Calculated properties

Within PBEsol, CoSi2 (Fm-3m) (fluorite-type structure, in hydrostatic tension) is found to have a negative pressure −P at an average linear strain of 12% of 28.3 GPa, a negative pressure −P at an average linear strain of 14% of 28.7 GPa, a negative pressure −P at an average linear strain of 16% of 28.7 GPa, a negative pressure −P at an average linear strain of 18% of 28.2 GPa and a negative pressure −P at an average linear strain of 20% of 27.6 GPa.